DFT results

r2SCAN run on GeSiS4 [I-4] finished: bulk modulus B0 = 27 GPa
r2SCAN+rVV10 run on F1 N1 Ti1 [Pmmn, #59] finished: bulk modulus B0 = 84 GPa
r2SCAN run on C2 Li1 N7 Na4 [I4/mmm, #139] finished: bulk modulus B0 = 49 GPa
r2SCAN+U run on copper magnesium hafnium oxide Cu2MgHfO4 [P2/m, #10] finished: bulk modulus B0 = 136 GPa
r2SCAN run on calcium iron nitride Ca5Fe2N4 [P4/ncc, #130] finished: bulk modulus B0 = 68 GPa
r2SCAN run on LiMo3N4 [R3m] finished: bulk modulus B0 = 238 GPa
r2SCAN run on BaGe2 [P-3m1] finished: bulk modulus B0 = 48 GPa
r2SCAN+U run on iron platinum oxide Fe2Pt2O7 [C2/c, #15] finished: bulk modulus B0 = 232 GPa
r2SCAN run on La6 Ni6 P16 S1 [I-43m, #217] finished: bulk modulus B0 = 107 GPa
r2SCAN run on As1 Cd2 I1 [I-42d, #122] finished: bulk modulus B0 = 32 GPa
r2SCAN run on barium tin germanide Ba2Sn3Ge3 [P-6m2, #187] finished: bulk modulus B0 = 31 GPa
r2SCAN run on hafnium molybdenum carbide Hf3MoC4 [Cmmm, #65] finished: bulk modulus B0 = 270 GPa
r2SCAN+U run on ThVO3 [Pnma] finished: bulk modulus B0 = 174 GPa
r2SCAN+U run on As1 Bi1 Cu2 O6 [Pnma, #62] finished: bulk modulus B0 = 103 GPa
r2SCAN+rVV10 run on Bi2Mo3Te3 [P21/m] finished: bulk modulus B0 = 30 GPa
r2SCAN+U run on potassium zinc vanadium oxide K2ZnV2O7 [P-421m, #113] finished: bulk modulus B0 = 42 GPa